DFT results

SiGeN2O (space group P21), (100) surface, 19.1 Å film / HSE06@PBE / electron affinity: 3.0 eV
GaInSeTe (space group R3m), isolated sheet, layer count 3 / PBEsol+D3(BJ) (remark: doubtful) / electron affinity: 4.7 eV